Simulation summary

1. Sc3Pd5Zn [No. 193]: r2SCAN closest Sc–Pd contact distance 2.66 Å, nearest-neighbour Pd–Pd distance 2.75 Å, closest Pd–Zn contact distance 2.75 Å
2. BaLaTcN4 [No. 11]: r2SCAN closest Tc–N contact distance 1.78 Å, closest La–N contact distance 2.49 Å, closest Ba–N contact distance 2.85 Å
3. CsTlB2I8 [No. 148]: r2SCAN+rVV10 closest B–I contact distance 2.24 Å, closest Tl–I contact distance 3.49 Å, closest Cs–I contact distance 3.92 Å
4. MnNi2PdPt [No. 11]: r2SCAN nearest-neighbour Ni–Ni distance 2.49 Å, closest Ni–Pt contact distance 2.56 Å, closest Mn–Ni contact distance 2.58 Å, closest Ni–Pd contact distance 2.58 Å
5. Pd2P [No. 62]: r2SCAN closest Pd–P contact distance 2.39 Å
6. Ba2Ir5B4 [No. 69]: r2SCAN closest Ir–B contact distance 2.17 Å, closest Ba–B contact distance 3.12 Å
7. Ta3Nb4Mo2 [No. 12]: r2SCAN closest Ta–Mo contact distance 2.76 Å, closest Nb–Mo contact distance 2.77 Å, nearest-neighbour Nb–Nb distance 2.80 Å, closest Ta–Nb contact distance 2.83 Å
8. C6H4N2S3 [No. 9]: r2SCAN+rVV10 closest C–H contact distance 1.08 Å, closest C–N contact distance 1.31 Å, closest C–S contact distance 1.70 Å